DFT results

Task: estimate the r²SCAN result for La3BN2(CN2)3 (P2/m).
Answer: mass per unit volume 3.55 g/cm^3, energy relative to the most stable decomposition products 98 meV/atom and cohesive energy 6.27 eV per atom

Task: estimate the r²SCAN result for KPdCrF₆ (F4̄3m).
Answer: net magnetization 0.56 μ_B/atom